{"formula": "α-cristobalite SiO2(101) with 4.9 single silanols per nm²", "case": "C atom (in C4H13HfN2O; bonded to 3 H and N; C-N 1.45 Å) of the adsorbed product of the step O-Hf(C5H5)(NMe2)2* + H2O → O-Hf(NMe2)2(OH)* + CpH (earlier: HfCp(NMe2)3 binds at O-H and loses NMe2 as HNMe2), coverage 0.61 per nm²", "xc": "r2SCAN ΔSCF on r2SCAN+rVV10 geometries", "remark": "not checked against measurements; the product may have lower forms", "core-level C 1s binding-energy shift (relative to C bonded to 3 H and N in gaseous HfCp(NMe2)3) [eV]": 0.77, "initial-state part of the C 1s shift (relative to C bonded to 3 H and N in gaseous HfCp(NMe2)3) [eV]": 1.15, "final-state (screening) part of the C 1s shift (relative to C bonded to 3 H and N in gaseous HfCp(NMe2)3) [eV]": -0.38}